formula, system, functional, remark, ¹⁷O C_Q [MHz], quadrupolar asymmetry parameter η_Q
low-density amorphous structure of InGaZnO4 at 4.75 grams per cubic centimetre, "O atom (bonded to 2 In and 1 Zn at 1.99 to 2.09 Å), defect-free, melt-quenched sample 7", DFT-r2SCAN, such values missed their lab check; a learned potential made the glass, 4.74, 0.81